| Compound | Space group | Case | Functional | Remark | Result |
|---|---|---|---|---|---|
| β-Si3N4(0001) (NH2: 6.0 nm⁻², NH: 6.0 nm⁻²) | - | band of the scissor of NH2 bonded to Hf (mixed with the scissor of NH2 bonded to Hf and Si; 2 modes per cell) at the reacting site after the step N-HfCl(NH2)2* + NH3 → N-Hf(NH2)3* + HCl (earlier: HfCl4 binds at N-H and loses Cl as HCl, then NH3 replaces the grafted group's Cl with NH2, releasing HCl (twice)), 1.5 nm² surface cell | r2SCAN+rVV10 | such values missed their lab check in r2SCAN+rVV10; the product may have lower forms | harmonic band position averaged over modes with intensities as weights 1536 cm-1; harmonic wavenumber with deuterium substituted for hydrogen 1138 cm-1 |
| amorphous GaZnO_x (Ga/Zn = 2/1) | - | O atom (bonded to 2 Ga and 1 Zn; 3.09 Å from the defect) at an O vacancy (charge +2; the missing O was bonded to 2 Ga and 2 Zn; nearest metals Ga at 2.1 Å, Zn at 2.2 Å, Ga at 2.4 Å, Ga at 3.5 Å and Zn at 3.5 Å) | r²SCAN | not checked against measurements; a learned potential made the glass; includes a lasting rearrangement of the glass; without the cell's charged background, about 0.2 eV higher per unit of positive charge; with the core hole its sign may differ | initial-state contribution to the O 1s binding energy shift from the average over O atoms in the defect-free film 0.48 eV; defect-induced initial-state shift in the O 1s binding energy of the same atom 0.06 eV |
| H2O2* → 2 OH* on CO-precovered Rh(111) (9.9 CO/nm²) | - | supercell area of 1.01 nm² | harmonic transition-state theory on RPBE//rev-vdW-DF2 | - | log10(k_rev/s⁻¹) at 300 °C, per site at unit coverages -6.4 |
| bare SnO2(110) in the rutile structure | - | ordered monolayer of the phosphonic acid C6H7O3P (R-PO(OH)2 → RPO3H* + H*, R = phenyl, H* on a surface anion), coverage 4.66 molecules nm⁻², 2 per surface cell | rev-vdW-DF2 | this kind of calculation missed its lab check; sensitive to the slab's thickness; not every molecule is bonded to the surface; protons moved, so the layer isn't quite the equation's product | monolayer thickness (top atom of the uncoated surface to top atom of the molecules, excluding H) 6.5 Å |
| reaction Si3H8* → SiH3SiH2* + SiH3* on Co/Si-terminated CoSi(100) precovered with 1.9 (Cp) per nm² | - | supercell area of 1.56 nm² | r2SCAN+rVV10//rev-vdW-DF2 | the same calculation in rev-vdW-DF2 missed its lab check on clean surfaces' barriers; an adsorbate has partly split; an adsorbed state may be short-lived; it may split as it lands; the slab's lower magnetic state isn't used | Ea from the adsorbed reactant 0.50 eV |
| a free-standing (010) film of 6 cation layers cut from polar orthorhombic (Pca21) Hf0.5Zr0.5O2 | - | polar axis c, Hf and Zr in alternate planes, with 2 NH3 taken up on each face per 27 Å² cell | PBEsol on r2SCAN+rVV10 geometries | not checked against measurements; the bare film is only metastable | energy of adsorption on the initially bare film, per NH3 (negative when energetically favoured) -1.229 eV |
| NH2 on the (10-15) face of ruthenium precovered by N,N′-dimethylacetamidinate at 2.4 per nm² | - | 1.69 nm² cell, Me-amd: N,N'-dimethylacetamidinate | rev-vdW-DF2 | this method missed its lab check on clean surfaces | ΔEf [NH3(g)/H2(g) reference] -0.79 eV |
| AlN (aluminum nitride) | - | Mo-for-Al substitution (MoAl), charge +1, spin 1, about C3v symmetry, nucleus: Al with 4 N at 1.89 to 1.91 Å, 3.22 Å from the atom with the most spin, mean of 3 alike | DD-PBE0 on HSE06 geometries | the isotropic part lacks core polarization | isotropic ²⁷Al HFCC 7.86 MHz; ²⁷Al dipolar hyperfine coupling b (A∥ = a_iso + 2b) 0.97 MHz |
| Ga dangling bond (backed by three N) with the Ga replaced by Ge, near the interface of Si3N4 on the polar faces of GaN | - | 0.6 Å into the GaN from its (0001) gallium-face interface with Si3N4 (interface 1) | HSE06 | one site in one model; a hybrid's energy for a metal is a doubtful reference; not checked against measurements | passivation reaction energy (negative if exothermic) exchanging atoms with Ge and α-Ga (Fermi level at mid-gap of GaN) 0.98 eV |
| amorphous InGaO_x (In/Ga = 2/1) | - | O atom (bonded to 4 In; 3.54 Å from the defect) at interstitial H (charge -1; as H on metal; nearest metals In at 1.8 Å, In at 2.0 Å, In at 2.1 Å, Ga at 3.2 Å and In at 3.5 Å) | HSE06 on r2SCAN geometries | such values missed their lab check; a learned potential made the glass; usually not the lowest form at this charge | ¹⁷O quadrupolar coupling constant C_Q 1.93 MHz |
| surface reaction CH3CH2OH_ads → CH3CHOH_ads + H_ads on Mo(110) with 2.9 × 10¹⁴ cm⁻² of preadsorbed (CH3)3CN | - | supercell area of 1.75 nm² | rev-vdW-DF2 | not checked against measurements | ΔrE for separately adsorbed species -0.46 eV |
| amorphous In-Ga-Zn-O (In:Ga:Zn = 5:1:6) | - | O atom (bonded to 1 In and 3 Zn; 3.18 Å from the defect) at an O vacancy holding one H (charge +1; as H on metal; the missing O was bonded to 3 In and 1 Zn; nearest metals Zn at 2.0 Å, In at 2.3 Å, In at 2.4 Å, In at 2.8 Å and In at 2.8 Å) | r²SCAN | not checked against measurements; a learned potential made the glass; without the cell's charged background, about 0.2 eV higher per unit of positive charge; with the core hole its sign may differ | initial-state contribution to the O 1s binding energy shift from the average over O atoms in the defect-free film 0.22 eV; defect-induced initial-state shift in the O 1s binding energy of the same atom 0.00 eV |
| amorphous InZnO_x (In/Zn = 1/2) | - | Zn atom (bonded to 4 O at 1.93 to 2.13 Å), defect-free, melt-quenched sample 6 | r²SCAN | such values missed their lab check; a learned potential made the glass | electric quadrupole interaction constant C_Q(⁶⁷Zn) 19.6 MHz; quadrupole asymmetry parameter η 0.67 |
| (101) surface of α-cristobalite SiO2 with 4.9 Q³ silanols/nm² | - | band of the scissor of NH2 bonded to N (one mode per cell) at the reacting site after the step O-MoCl4* + N2H4 → O-MoCl3(NHNH2)* + HCl (earlier: MoCl5 binds at O-H and loses Cl as HCl), 1.6 nm² surface cell | r2SCAN+rVV10 | not checked against measurements; the product may have lower forms | out-of-plane IR intensity per cell 6.6 km/mol |
| amorphous GaZnO_x (Ga/Zn = 5/1) | - | O atom (bonded to 3 Ga at 1.86 to 1.93 Å), defect-free, melt-quenched sample 6 | r²SCAN | such values missed their lab check; a learned potential made the glass | ¹⁷O quadrupolar coupling constant C_Q 6.28 MHz; quadrupole asymmetry parameter η 0.33 |
| MnCl2(10-14) | - | reaction Mn* + 2 Cl* + CH3OH(g) → Mn vacancy + MnCl(OCH3)(g) + HCl(g) at a top Mn atom (originally bonded to 5 Cl), 1.58 nm² cell | HSE06-D3(BJ)//r2SCAN+rVV10 | r2SCAN+rVV10 missed its lab check on which materials etch | energy change of the overall reaction per etched atom 3.92 eV |
| amorphous In-Ga-Zn oxide (In:Ga:Zn = 1:1:4) | - | O atom (bonded to 1 In and 3 Zn; to 1 In and 2 Zn without the defect; 2.68 Å from the defect) at interstitial H (charge -1; as H on metal; nearest metals Zn at 1.9 Å, In at 1.9 Å, Zn at 2.2 Å, Zn at 2.5 Å and Zn at 3.2 Å) | HSE06 on r2SCAN geometries | such values missed their lab check; a learned potential made the glass; usually not the lowest form at this charge; includes a lasting rearrangement of the glass | ¹⁷O quadrupolar coupling constant C_Q -2.58 MHz |
| lithium and silicon co-doped zinc blende AlN, 2.08 at.% Li and 4.17 at.% Si on the cation sublattice | - | stress-free, Al45Si2LiN48 SQS supercell, one configuration | HSE06 on r2SCAN+rVV10 geometries | this method missed its lab check | calculated band gap Eg (counting any defect levels) 3.38 eV |
| hexafluoroacetylacetone (enol) adsorbed on bare monoclinic HfO2(001) | - | coverage 0.95 per nm², reacted: split into C5HO2F6 (on Hf and O) and H (on O), 1 O-H bond opened | HSE06-D3//r2SCAN+rVV10 | not checked against measurements; the surface is metastable, as it has a lower form; other products may be lower | reactive adsorption energy relative to the gas-phase molecule (negative = exothermic) -4.34 eV |
| intermetallic AuAl2 | Fm-3m, cubic | Fe-for-Au substitution (FeAu), element-rich limits at μi = μi(pure element) or where a vacancy formation energy reaches zero, other compounds neglected | optB86b-vdW on r2SCAN geometries | not checked against measurements | heat of solution of bulk iron at the Au-rich limit 1.13 eV; heat of solution of bulk iron at the Al-rich limit -0.19 eV |
| amorphous ZrO2 film on amorphous Al2O3 | - | Zr atom (bonded to 6 O at 2.08 to 2.22 Å and 1 H at 2.15 Å; bonded to the added H; 4.8 Å into the amorphous ZrO2 from the interface) at interstitial H (charge -1; 4.0 Å into the amorphous ZrO2 from the interface) in a stack | HSE06 ΔSCF | atoms' shifts narrowly missed their lab check; one small model of the interface; includes a wider rearrangement of the stack | Zr 3d core-level shift with respect to the mean binding energy in the interior of a-ZrO2 without the defect -0.24 eV |
| GaAs (gallium arsenide) | - | Cr-for-Ga substitution (CrGa), charge 0, spin 3/2, about C3v symmetry, nucleus: As with 3 Ga at 2.44 to 2.47 Å and 1 Cr at 2.46 Å, 2.46 Å from the atom with the most spin, mean of 3 alike | PBEsol on HSE06 geometries | the isotropic part lacks core polarization; in a test radical the isotropic part was over 25% off the all-electron value | A_iso(⁷⁵As) -32.2 MHz; axial component T of the As-75 hyperfine tensor (A∥ = a_iso + 2T) -10.9 MHz |
| Cd-doped GaAlAs2 (P-4m2, 1.4×10²¹ cm⁻³, 12.5% of Al sites substituted) | - | neutral dopants arranged periodically in an ordered alloy, fixed undoped r2SCAN cell, without spin-orbit interaction | HSE06 on r2SCAN geometries | this method missed its lab check; the mass is rough, as the band is strongly mixed | hole optical effective mass 0.509 m₀; Drude plasma frequency 1.93 eV |
| diamond cubic Si | Fd-3m | Bi on Si's site next to interstitial Si, net spin 0 μB at charge +1 and 1 μB at charge 0, in a metastable form at charge 0 | HISS | such barriers missed their lab check, and real ones can be far lower | Marcus barrier for electron capture in charge state +1 0.08 eV |
| A-type La2O3 | - | C-for-O substitution (CO), total magnetic moment 1 μB for q = +5 and 0 μB for q = +4, metastable configuration at q = +5 | r²SCAN | it has rearranged away from the named sites; one charge is never the lowest (negative U); an unsure charge correction; one charge would lose its carrier to a band; such values missed their lab check | ħω_eff, charge state q = +5, along the +5/+4 configuration coordinate 24 meV; relaxation energy in charge state +4, from the equilibrium geometry of charge state +5 1.44 eV; HR factor, q = +4, starting at the q = +5 geometry 40; ħω_eff, charge state q = +4, along the +5/+4 configuration coordinate 32 meV; PL FWHM (0 K, electron capture, initial charge +5) 0.55 eV |
| extra oxygen atom in an interstitial position near the SiO2/SiC(11-20) boundary (4H polytype) | - | 0.8 Å from interface 1 in a-SiO2, bonded to 2 Si for q = 0 and to 2 Si for q = -2 | HSE06 | one site in one model; a metastable level; its rebonding leaves an atom further out short of a bond; the defect moves or rebonds away from this site; its depth differs with its charge; this method missed its lab check; includes rebonding | configuration coordinate displacement ΔQ for the 0/-1 transition 20.9 amu^½ Å |
| H_i near the o-HfO2(100)/a-Al2O3 interface | - | 1.5 Å into the orthorhombic HfO2 from interface 1, bonded to 1 Hf + 1 O at charge +1, bonded to 2 Hf at charge -1 | HISS | one site in one model; a metastable level in HSE06; the H stays a proton, with its electrons on the stack's own atoms; the same calculation in HSE06 missed its lab check | Fermi energy, from the orthorhombic HfO2 VBM, at which charge states +1 and 0 are equally stable 6.25 eV; Fermi energy, from the orthorhombic HfO2 VBM, at which charge states 0 and -1 are equally stable 3.08 eV |
| amorphous In-Ga-Zn-O (In:Ga:Zn = 1:3:6) | - | O atom (bonded to 2 Ga and 1 Zn at 1.85 to 1.93 Å), defect-free, melt-quenched sample 5 | r²SCAN | such values missed their lab check; a learned potential made the glass | ¹⁷O quadrupolar coupling constant C_Q 4.39 MHz; quadrupole asymmetry parameter η 0.41 |
| a-InGaZnO4 (low density, 5.53 g/cc) | - | Ga atom (bonded to 4 O; 3.80 Å from the defect) at interstitial H (charge +1; as a hydroxyl; nearest metals In at 2.7 Å, In at 2.8 Å, In at 3.0 Å, Ga at 3.2 Å and Ga at 3.3 Å) | r²SCAN | not checked against measurements; a learned potential made the glass; includes a lasting rearrangement of the glass; without the cell's charged background, about 0.2 eV higher per unit of positive charge; with the core hole its sign may differ | initial-state contribution to the Ga 1s binding energy shift from the average over Ga atoms in the defect-free film 0.50 eV; defect-induced initial-state shift in the Ga 1s binding energy of the same atom 0.42 eV |
| Si vacancy with added 4 H near the interface of Si3N4 on Si(001) | - | 1.2 Å from interface 1 on the Si side | r²SCAN | one site in one model; this method missed its lab check | N–H separation at charge state 0 1.013 Å; harmonic N-H stretch frequency at charge 0 3506 cm-1; fundamental N-H stretch frequency (anharmonic), charge state 0 3344 cm-1; harmonic vibrational frequency of the N-D stretch, charge 0 2562 cm-1; N-D local vibrational mode (LVM) frequency with anharmonic correction, charge state 0 2475 cm-1 |
| La2Hf2O7 glass | - | reaction La-O + HCl → La-Cl + H-O of one molecule with one La-O bond, attack at La in 8-fold O coordination, breaking a typical 2.55 Å bond to O, which has 2 Hf and 2 La nearest neighbors and bond angles of 95°, 99° and 129° with that bond | r2SCAN+rVV10 | this method missed its lab check on reaction energies; a learned potential made the glass; other bonds change too; the search is unsure in glasses with a metal; the molecule falls apart with no barrier; the attacked bond doesn't fully break | E(product) − E(empty glass) − E(free molecule) -1.09 eV |
| bixbyite In2O3 | Ia-3, cubic | Mg–Mg defect pair (MgIn–MgIn), charge -1, spin 1/2, on the In site with 6 O at a mean 2.18 Å and the In site with 6 O at a mean 2.19 Å, about C1 symmetry, nucleus: Mg with 6 O at 2.12 to 2.26 Å, part of the defect, 2.26 Å from the atom with the most spin | r2SCAN on HSE06 geometries | this charge is never the stable one | CQ(²⁵Mg) 5.22 MHz; spin-up minus spin-down electron count in the atom's Voronoi cell -0.004 electrons |